Calculated properties

At the r²SCAN level, F on O's site in a stack of monoclinic HfO2(010) between TiN(001) electrodes (in m-HfO2, 7.3 Å from the outermost atomic plane of the electrode at interface 1, coordinated by 3 Hf, 9.4×10¹³ cm⁻²) (remark: one site in one model) shows a defect charge state with EF aligned to the electrode Fermi level of 1 e, an electron transfer to the electrode from the defect (QTAIM/Bader), number of electrons of 0.43, a Q_Bader(F) of -0.81 e and a nearest-neighbour distance of the F atom (F–Hf) of 2.15 angstrom.